Relaxed structures from a DFT study of Si on C's site next to vanadium (V, which isn't a vacancy) on Si's site in SiC (P63mc); 4H polytype, on the C site with 4 Si at 1.89 Å and the Si site with 4 C at 1.88 to 1.89 Å

They can include metastable forms, forms that only their symmetry keeps from distorting, and reference structures, such as a clean host or a free molecule. Many lattices were held, and may come from another functional. Learned potentials proposed many of the starting structures, and made any amorphous part.

A supercell with the defect (79 C, 80 Si and 1 V atoms, charge +1), relaxed in r2SCAN:
160
Lattice="-6.1558 10.6622 0 7.6948 -2.6655 -10.0772 -12.3116 -5.3311 0" pbc="T T T"
Si -6.168 -5.291 -10.067
Si -3.06 -5.287 -10.067
Si 0.003 -5.329 -10.075
Si -7.692 -2.665 -10.076
Si 4.568 -2.677 -10.07
Si -9.203 -0.031 -10.068
Si 3.072 0 -10.076
Si -7.646 2.657 -10.066
Si 1.539 2.661 -10.076
Si -0.033 5.293 -10.07
Si -10.773 2.667 -8.502
C -6.193 -5.275 -8.188
C -3.037 -5.266 -8.186
C -7.696 -2.665 -8.191
C -4.618 -2.66 -8.19
C 1.51 -2.662 -8.188
C 4.539 -2.665 -8.19
C -1.533 -2.638 -8.188
C -9.202 -0.058 -8.188
C -6.148 -0.002 -8.189
C -3.076 -0.005 -8.187
C 0.002 0.007 -8.188
C 3.072 0.001 -8.187
C -1.543 2.639 -8.189
C -7.617 2.67 -8.187
C -4.589 2.663 -8.191
C 1.54 2.663 -8.187
C -6.154 5.334 -8.188
C -3.086 5.326 -8.19
C -0.037 5.264 -8.19
Si -0.014 -3.55 -7.56
Si -6.172 -3.525 -7.555
Si -3.061 -3.511 -7.558
Si -7.676 -0.914 -7.555
Si -4.614 -0.889 -7.56
Si -1.532 -0.874 -7.557
Si 1.531 -0.886 -7.56
Si 4.607 -0.885 -7.556
Si -6.108 1.775 -7.555
Si -3.072 1.765 -7.558
Si 0.003 1.774 -7.559
Si 3.079 1.778 -7.561
Si -7.684 4.45 -7.551
Si -4.619 4.438 -7.559
Si -1.565 4.403 -7.561
Si 1.538 4.435 -7.556
Si -3.127 7.104 -7.56
Si -4.615 -6.027 -7.525
Si -9.065 1.686 -7.524
Si -0.17 7.01 -7.527
C -7.691 -6.223 -5.664
C -9.232 -3.553 -5.665
C -6.159 -3.549 -5.661
C -3.08 -3.547 -5.665
C -10.773 -0.882 -5.665
C -7.692 -0.892 -5.662
C -4.621 -0.89 -5.667
C -1.537 -0.884 -5.652
C 1.537 -0.887 -5.654
C -6.148 1.776 -5.662
C -3.078 1.774 -5.663
C 0.002 1.778 -5.653
C -7.697 4.443 -5.66
C -4.62 4.44 -5.664
C -1.546 4.439 -5.668
C -6.162 7.108 -5.664
C -3.086 7.105 -5.668
C -12.335 1.764 -5.65
C -9.212 1.767 -5.648
C -10.773 4.467 -5.649
Si -10.767 -2.656 -5.053
Si -3.088 -0.002 -5.052
Si 3.087 -0.001 -5.053
Si -10.772 2.665 -5.074
Si -1.543 2.67 -5.051
Si -4.618 7.991 -5.052
Si -6.159 -5.323 -5.031
Si -7.694 -2.664 -5.035
Si -4.62 -2.663 -5.039
Si -1.544 -2.668 -5.05
Si -9.228 -0.006 -5.031
Si -6.156 0 -5.039
Si 0.001 0.003 -5.04
Si -7.682 2.668 -5.03
Si -4.615 2.665 -5.037
Si -9.228 5.339 -5.032
Si -6.157 5.329 -5.04
Si -3.083 5.329 -5.043
Si -0.006 5.322 -5.034
Si -1.55 7.995 -5.033
C -9.211 -5.339 -3.165
C -4.62 -2.668 -3.15
C -10.767 -2.643 -3.164
C -6.162 -0.002 -3.152
C -3.102 -0.01 -3.164
C -10.774 2.663 -3.173
C -1.542 2.684 -3.164
C -6.155 5.33 -3.15
C -3.076 5.331 -3.156
C -7.713 7.981 -3.163
C -4.601 7.983 -3.164
C -7.695 -2.666 -3.147
C -12.313 -0.003 -3.148
C -9.233 0.002 -3.149
C 0 0 -3.083
C -13.852 2.665 -3.148
C -7.691 2.667 -3.147
C -4.617 2.665 -3.149
C -12.308 5.33 -3.148
C -9.234 5.327 -3.149
Si -10.693 -4.398 -2.569
Si -1.616 0.93 -2.571
Si -6.157 8.797 -2.57
Si -7.676 -4.44 -2.515
Si -12.311 -1.771 -2.518
Si -9.222 -1.763 -2.514
Si -6.157 -1.776 -2.517
Si -3.088 -1.784 -2.521
Si -13.851 0.887 -2.519
Si -10.772 0.892 -2.525
Si -7.696 0.892 -2.519
Si -4.636 0.89 -2.518
Si -15.382 3.55 -2.519
Si -9.236 3.548 -2.526
Si -12.305 3.551 -2.525
Si -6.156 3.554 -2.516
Si -3.087 3.563 -2.519
Si -10.769 6.216 -2.518
Si -7.699 6.201 -2.517
Si -4.612 6.205 -2.52
C -10.651 -4.374 -0.66
V 0 -0.002 -0.712
C -1.658 0.954 -0.662
C -6.157 8.747 -0.661
C -12.31 -1.775 -0.624
C -9.22 -1.755 -0.623
C -6.157 -1.776 -0.624
C -13.85 0.888 -0.626
C -10.774 0.89 -0.629
C -7.698 0.896 -0.627
C -4.643 0.887 -0.627
C -9.237 3.545 -0.63
C -15.384 3.553 -0.624
C -12.305 3.552 -0.628
C -6.156 3.554 -0.623
C -3.087 3.566 -0.628
C -13.824 6.22 -0.625
C -10.764 6.217 -0.626
C -7.704 6.196 -0.626
C -4.609 6.204 -0.629
C -9.238 8.881 -0.626
Si -12.31 0.009 -0.001
Si -9.231 0.017 0
Si -6.174 0 0.001
Si -13.839 2.662 0
Si -10.771 2.662 0
Si -7.695 2.668 -0.003
Si -12.294 5.327 -0.001
Si -9.238 5.313 -0.001
Si -10.782 7.99 0
